In5N4Sb in No. 160 was studied in PBEsol, where its lowest optical phonon at the zone centre (negative if imaginary) equals 19.99 cm⁻¹.